Calculated properties

| formula | space group | case | method | remark | result |
|---|---|---|---|---|---|
| an O vacancy near the interface of Si4O5N2 on Si(001) | - | 3.4 Å into the amorphous Si4O5N2 from interface 2, at a site bonded to 2 Si | HSE06 hybrid DFT | one site in one model; this method missed its lab check | effective correlation energy U for defect charge q = +1 -1.30 eV |
| reaction HiPr-amd* → iPr-amd* + H* on Si-terminated NiSi2(111) | - | HiPr-amd: N,N'-diisopropylacetamidine, iPr-amd: N,N'-diisopropylacetamidinate | optB88-vdW//rev-vdW-DF2 | the same calculation in rev-vdW-DF2 missed its lab check | intrinsic activation energy of the surface step, from the adsorbed reactant 0.77 eV; transition-state energy referenced to the vapour-phase reactant -0.77 eV |
| the reaction MoO(OH)Cl2* → MoO2Cl2* + H* on Si-terminated hexagonal MoSi2(10-11) | - | - | harmonic transition-state theory on r2SCAN+rVV10//rev-vdW-DF2 | the same calculation in rev-vdW-DF2 missed its lab check on barriers | log10 k_fwd (s⁻¹) at 200 °C 7.4; log10 k_fwd (s⁻¹) at 300 °C 8.3; log10 k_fwd (s⁻¹) at 400 °C 9.0; log10 of the reverse rate constant in s⁻¹ at 300 °C, per site at unit coverages 0.8 |
| gaseous triisopropylaluminium (Al(iPr)3) | - | Al atom (bonded to 3 C), single molecule in vacuum | HSE06 ΔSCF on r2SCAN+rVV10 geometries | its lab check passed, but lacked some of these elements; its calibration, in a metal, may not carry over | Al 2p3/2 binding energy (referenced to the vacuum level, calibrated to one measured line) 78.64 eV |
| gaseous Se(vinyl)2 | - | name: divinylselenium | binary-encounter-Bethe (BEB) theory on Hartree-Fock orbitals with an ωB97M-V threshold | not checked against measurements | total electron impact ionisation cross-section at 70 eV 13.7 Å²; total electron impact ionisation cross-section at 100 eV 13.0 Å²; total electron impact ionisation cross-section at 200 eV 10.0 Å²; total electron impact ionisation cross-section at 500 eV 5.76 Å²; total electron impact ionisation cross-section at 1000 eV 3.46 Å² |
| bare copper(111) | - | methoxytrimethylsilane adsorbed, 0.88 nm² of surface per supercell | RPBE//r2SCAN+rVV10 | not checked against measurements | molecular adsorption energy (negative if bound) 0.60 eV |
| (101) surface of α-cristobalite SiO2 with 4.9 Q³ silanols/nm² | - | band of the Si-O stretch of OH bonded to Si (mixed with the motion of the slab's own bonds; one mode per cell) at the reacting site before the step O-SiH3* + H2O → O-SiH2(OH)* + H2 (earlier: SiH3(NiPr2) binds at O-H and loses NiPr2 as HNiPr2), computational cell 1.6 nm² in area | r2SCAN+rVV10 | such values missed their lab check in r2SCAN+rVV10 | harmonic frequency 948 1/cm; ν̃_harm with H replaced by ²H 926 1/cm |
| CF3 on bare CoSi2(111) terminated by a Si-Co-Si trilayer | - | coverage 0.91 per nm², reacted: split into CF2 (on Co and Si) and F (on Si), 1 C-F bond opened | r2SCAN+rVV10 | not checked against measurements; other products may be lower | ΔE_ads, reactive, from the gas phase (exothermic < 0) -3.33 eV |
| bare molybdenum(110) | - | reaction Mo(NMe2)4 → C8H23MoN4* + H* (by C-H scission; Mo(NMe2)4 = tetrakis(dimethylamido)molybdenum) at a full inhibitor layer of butanethiol (bound by BuSH → C4H9S* + ½ H2; 5.9 per nm²), less one molecule per cell,, 1.54 nm² of surface per supercell | optB88-vdW//r2SCAN+rVV10 | not checked against measurements; a higher saddle may lie on the way; an unconfirmed saddle; its electronic state is in doubt | activation energy E_a referenced to the adsorbed state 3.63 eV |
| a-In–Ga–Zn–O with cation ratio In:Ga:Zn = 3:1:1 | - | Zn atom (bonded to 4 O; 2.74 Å from the defect) at an O vacancy holding one H (charge +1; as H on metal; the missing O was bonded to 1 In and 3 Zn; nearest metals In at 2.0 Å, Zn at 2.1 Å, Zn at 2.2 Å, Zn at 2.7 Å and Zn at 3.2 Å) | r2SCAN meta-GGA | such values missed their lab check; a learned potential made the glass | ⁶⁷Zn quadrupole coupling constant (C_Q) 26.2 MHz; quadrupolar asymmetry 0.07 |
| shorted FeCAP made of (001)-oriented Pca21 Hf0.5Zr0.5O2 and W(110) electrodes | - | 8 cation planes thick, ordered alloy, bcc W strained to fit the film, abrupt single-domain model, polarization counted from cubic fluorite, with Al in place of all the outermost cations and 1/2 O removed for each outermost cation at its top interface, at the bottom electrode | RPBE on r2SCAN+rVV10 geometries | the same calculation in r2SCAN+rVV10 missed its lab check; includes any change in the interface's bonding | n-type SBH difference between polarization states (away from minus toward the electrode) -0.35 eV |
| an interstitial O2 molecule in amorphous In-Ga-Zn oxide (In:Ga:Zn = 4:1:1) | - | at a site beside a void where it rests at charge 0 as a triplet O2 molecule, with O bonded to no metal, and O bonded to no metal | HSE06 hybrid DFT | a learned potential made the glass; not checked against measurements, and a related check on crystals missed; one site in one model | (0/−2) level's depth below the conduction band minimum 0.77 eV; (0/−1) level's depth below the conduction band minimum 0.75 eV; (−1/−2) level's depth below the conduction band minimum 0.78 eV |
| wurtzite GaN | P63mc | substitutional As impurity at the N site next to a Ga monovacancy, most stable geometry for each charge state | HSE06 hybrid DFT | not checked against measurements | V_rel (q = -3, E_F = VBM) 14.0 Å³; relaxation volume for q = -3, E_F at the CBM -4.3 Å³; dE_f/dε_∥ ((001) biaxial strain, tension positive, charge state -3, E_F = E_VBM) -183 meV/%; strain sensitivity of the defect formation energy under [100] uniaxial tensile stress, signed minimum over orientations (q = -3, Fermi level at VBM) -83 meV/%; maximum strain derivative of the defect formation energy over orientations, uniaxial tension along [100], charge state -3, Fermi level at the VBM -52 meV/% |
| a-In–Ga–Zn–O with cation ratio In:Ga:Zn = 5:1:3 | - | O atom (bonded to 2 In and 2 Zn at 1.87 to 2.49 Å), no defects, quench #2 | LAK on r2SCAN geometries | such values missed their lab check; a learned potential made the glass | ¹⁷O quadrupolar coupling constant C_Q -2.08 MHz |
| Al(CH3CH(CH2)CH3)F fragment adsorbed on the (110) surface of CoAl terminated by both aluminum and cobalt | - | - | rev-vdW-DF2 | - | smallest bond length between Al of the adsorbate and Co of the surface 2.43 Å; nearest-neighbour distance from adsorbate Al to surface Al 2.70 Å; smallest bond length between F of the adsorbate and Al of the surface 1.98 Å; adsorbate Al–C bond length 1.97 Å; largest C-C bond length inside the adsorbate 1.54 Å; adsorbate Al–F bond length 1.81 Å |
| CH3CCHC(CH3)O* → CH3CCHCCH3* + O* on the Al-terminated θ-CuAl2(001) surface | - | - | harmonic transition-state theory on rev-vdW-DF2 | this method missed its lab check on barriers | log10 k_fwd (s⁻¹) at 200 °C 10.3; log10 k_fwd (s⁻¹) at 300 °C 10.8; log10 k_fwd (s⁻¹) at 400 °C 11.2; log10 of the reverse rate constant in s⁻¹ at 300 °C, per site at unit coverages -0.9 |